{"formula": "SnGe3Se3Te", "sg": "R3m", "case": "(11-20) surface, 6.1 Å film", "xc": "DFT-LDA", "ionization potential [eV]": 5.20}
{"formula": "YScCSe", "sg": "R3m", "case": "(112̄0)-oriented surface, 3.6 Å slab", "xc": "HISS", "ionization potential [eV]": 4.30}
{"formula": "W₂SeTe₃", "sg": "Pmc2₁", "case": "2D sheet, 3-layer slab", "xc": "HSE12s", "remark": "doubtful", "ionization potential [eV]": 4.37}
{"formula": "RbSr₂BiO₅ (rubidium strontium bismuth oxide)", "sg": "Immm", "case": "(100)-oriented surface, 6.3 Å slab", "xc": "r²SCAN+D3(BJ)", "ionization potential [eV]": 4.30}
{"formula": "Cs₂CaCd₂S₄ (cesium calcium cadmium sulfide)", "sg": "C2/m", "case": "(010)-oriented surface, 6.3 Å slab", "xc": "DFT-LDA", "remark": "doubtful: the cell's symmetry or starting geometry may have kept it from a lower structure", "ionization potential [eV]": 3.81}
{"formula": "In4Se3S", "sg": "P2/m", "case": "sheet, 2 layers", "xc": "r²SCAN+D3(BJ)", "ionization potential [eV]": 5.98}
{"formula": "Hf₂SnSe₆ (hafnium tin selenide)", "sg": "C2/m", "case": "2D sheet, 2-layer slab", "xc": "optB88-vdW", "ionization potential [eV]": 6.13}
{"formula": "ThSe2Cl2", "sg": "C2/m", "case": "sheet, 3 layers", "xc": "r²SCAN+rVV10", "ionization potential [eV]": 6.00}
{"formula": "Ga2TeS", "case": "sheet", "xc": "r2SCAN meta-GGA", "remark": "doubtful", "ionization potential [eV]": 5.08}
{"formula": "Bi₂SSe₂", "sg": "Pnma", "case": "(010)-oriented surface, 4.1 Å slab", "xc": "r²SCAN+D3(BJ)-ATM", "ionization potential [eV]": 5.98}
{"formula": "Ga₅N₂As₂Sb", "sg": "R3m", "case": "(112̄0)-oriented surface, 5.6 Å slab", "xc": "HSE06 hybrid DFT", "ionization potential [eV]": 5.26}
{"formula": "Rb₂TiBr₄I₂", "sg": "C2/m", "case": "(010)-oriented surface, 3.7 Å slab", "xc": "HSE06 hybrid DFT", "ionization potential [eV]": 6.69}
{"formula": "AgTlS (silver thallium sulfide)", "sg": "Pnma", "case": "(010)-oriented surface, 4.3 Å slab", "xc": "MS0", "ionization potential [eV]": 4.32}
{"formula": "CsVS3", "sg": "P-1", "case": "(100) surface, 10.3 Å film", "xc": "DFT (PBEsol)", "ionization potential [eV]": 4.26}
{"formula": "AgCdGaTe3", "sg": "Cm", "case": "(010) surface, 4.4 Å film", "xc": "r²SCAN+D3(BJ)", "ionization potential [eV]": 5.33}
{"formula": "Ge₂Si", "sg": "Cmc2₁", "case": "(100)-oriented surface, 11.8 Å layer with hydrogen surface passivation", "xc": "DFT-LDA", "ionization potential [eV]": 4.41}
{"formula": "Ge₉C", "case": "(010) thin film, with a thickness of about 8 Å", "xc": "r2SCAN meta-GGA", "ionization potential [eV]": 4.78}
{"formula": "LiBa₂CuP₂ (lithium barium copper phosphide)", "sg": "P6̄m2", "case": "(112̄0)-oriented surface, 6.4 Å slab", "xc": "DFT (PBEsol)", "ionization potential [eV]": 3.03}
{"formula": "LiCl₂ (lithium chloride)", "sg": "P1̄", "case": "(100)-oriented surface, 10.5 Å slab", "xc": "BLYP+D3", "ionization potential [eV]": 6.77}
{"formula": "Cd5SSe2Te2", "sg": "Cm", "case": "(010) surface, 8.8 Å film", "xc": "mBEEF", "ionization potential [eV]": 5.95}
{"formula": "copper indium disulfide", "case": "(010) thin film, about 8 Å thick, orientation given in the ordered crystal's axes, with oxygen in place of the outermost sulfur", "xc": "DFT (PBEsol)", "ionization potential [eV]": 4.79}
{"formula": "Cs2CuMnCl6", "sg": "I4/mmm", "case": "(100) surface, 3.6 Å film", "xc": "DFT (PBEsol)", "ionization potential [eV]": 5.79}
{"formula": "Sr2HgAsSb", "sg": "Cmc21", "case": "(100) surface, 4.6 Å film", "xc": "TASK", "ionization potential [eV]": 3.07}
{"formula": "CdHgZn₂Te₄ (cadmium mercury zinc telluride)", "sg": "Cm", "case": "(010)-oriented surface, 11.1 Å slab", "xc": "PBEsol+D3(BJ)", "ionization potential [eV]": 5.22}
{"formula": "Na₂LiCoH₆ (sodium lithium cobalt hydride)", "sg": "P3̄m1", "case": "(112̄0)-oriented surface, 7.5 Å slab", "xc": "DFT (PBEsol)", "ionization potential [eV]": 4.20}
{"formula": "InBiTe₂ (indium bismuth telluride)", "sg": "R3m", "case": "(112̄0)-oriented surface, 6.6 Å slab", "xc": "DFT (PBEsol)", "ionization potential [eV]": 4.28}
{"formula": "YTlSeTe", "sg": "P6̄m2", "case": "(112̄0)-oriented surface, 6.3 Å slab", "xc": "HSEsol", "ionization potential [eV]": 4.75}
{"formula": "In₃Al₂N₄As", "sg": "R3m", "case": "(112̄0)-oriented surface, 5.3 Å slab", "xc": "DFT (PBEsol)", "ionization potential [eV]": 4.97}
{"formula": "K₂CaBr₄ (potassium calcium bromide)", "case": "(100) thin film, film thickness ~12 Å, plane indexed on the ordered lattice", "xc": "DFT (PBEsol)", "ionization potential [eV]": 6.11}
{"formula": "KTaO3", "sg": "R-3", "case": "(11-20) surface, 10.9 Å film", "xc": "rev-vdW-DF2", "ionization potential [eV]": 6.55}
{"formula": "cadmium metastannate", "sg": "R3c", "case": "(112̄0)-oriented surface, 11.1 Å slab", "xc": "HISS+SOC", "ionization potential [eV]": 8.09}
{"formula": "Li₄CuNCl₂", "sg": "Immm", "case": "(100)-oriented surface, 3.6 Å slab", "xc": "HSE06 hybrid DFT", "ionization potential [eV]": 5.21}